Simulation summary

formula, case, theory, remark, F-W bond distance [Å], length of the F-Al bond to the substrate [Å], H···A distance as acceptor A in N–H···A [Å], height h above the top non-H atom of the adsorbate-free slab [Å]
"AlN(10-10) with coadsorbed OH and H, one on each first-layer Al and N atom, respectively", "F atom (bonded to W, and to Al of the surface; accepting an H bond from N) of intact adsorbed WF6, areal coverage of 1.08 per square nanometer", r2SCAN+rVV10, "the surface is metastable, as it has a lower form; partly dissociated, with a bond stretched by over 18%; at best metastable, as a reacted form is lower; a bond of the surface opens", 2.19, 1.80, 2.10, -0.1